Simulation summary

formula, space group, case, method, remark, result
non-crystalline In-Zn oxide of metal composition In:Zn = 2:1, -, "In atom (with a share of the trapped electrons; neighbours O at 2.04, 2.19 and 2.51 Å; nearest metal In at 2.88 Å; 2.97 Å from the defect) at an O vacancy holding one H (charge -1; as H on metal; the missing O was bonded to 3 In; nearest metals In at 1.8 Å, In at 2.0 Å, In at 3.0 Å, In at 3.5 Å and Zn at 3.5 Å)", r2SCAN, "not checked against measurements; a learned potential made the glass; it may ionize in a larger cell; metals trap two of the electrons, and in HSE06 such forms are almost never as stable as charge +1; includes a lasting rearrangement of the glass; without the cell's charged background, about 0.2 eV higher per unit of positive charge; with the core hole its sign may differ", initial-state In 1s binding-energy shift (relative to its element's mean in the defect-free film) 0.30 eV; initial-state In 1s binding-energy shift (relative to the same atom without the defect) 0.45 eV
diamond-cubic Ge, Fd-3m, "Bi on Ge's site next to S on Ge's site, net spin 1 μB at charge 0 and 0 μB at charge -1", HSE06 + one-dimensional multiphonon theory, "it has rearranged away from the named sites; one charge is never the lowest (negative U); the carrier changes its orbital on the way; from an extrapolated curve; such values missed their lab check badly, and real capture can be far faster", direct multiphonon capture cross-section at 300 K (electron capture at charge 0) 3.3e-15 cm²; direct multiphonon capture cross-section at 150 K (electron capture at charge 0) 1.8e-15 cm²; direct multiphonon capture cross-section at 450 K (electron capture at charge 0) 3.5e-15 cm²; direct multiphonon capture coefficient at 300 K (electron capture at charge 0) 8.3e-08 cm³/s; activation energy of the capture cross-section near 300 K (electron capture at charge 0) 0.01 eV
InAl7N8, #8, "Pd(In), atomically ordered alloy", r2SCAN, -, Bader charge of the Pd atom (defect charge +2) 0.96 e; Bader charge of the Pd atom (defect charge +1) 0.84 e; Bader charge of the Pd atom (defect charge 0) 0.72 e; Bader charge of the Pd atom (defect charge -1) 0.51 e; Bader charge of the Pd atom (defect charge -2) 0.12 e; Bader charge of the Pd atom (defect charge -3) -0.37 e
monoclinic ZrO2, P21/c, "Os on Zr's site, charge 0, spin 1, about C1 symmetry, nucleus: Zr with 7 O at 2.06 to 2.33 Å, 3.36 Å from the atom with the most spin", r2SCAN on HSE06 geometries, hardly checked against measurements for such a metal; the isotropic part lacks core polarization; in a test radical the isotropic part was over 25% off the all-electron value, axial ⁹¹Zr hyperfine coupling b (A∥ = a + 2b) -0.69 MHz